beta-gallium oxide (C2/m), Ti dopant on a Ga site, charge 0, spin 1/2, on the Ga site with 6 O at a mean 2.00 Å, about Cs symmetry, nucleus: Ga with 6 O at 1.93 to 2.07 Å, 3.07 Å from the atom with the most spin, mean of 2 alike; r2SCAN on HSE06 geometries (remark: the sign means little, as η is near 1); C_Q(⁶⁹Ga): -6.56 MHz
wurtzite gallium nitride (P63mc), native N interstitial paired with a Fe dopant on a Ga site, charge +2, spin 2, about C1 symmetry, nucleus: Ga with 4 N at 1.93 to 1.97 Å, 3.19 Å from the atom with the most spin; r2SCAN on HSE06 geometries (remark: may be spin-contaminated); C_Q(⁶⁹Ga): 7.94 MHz; spin density integrated over the atom's Voronoi cell: 0.009 electrons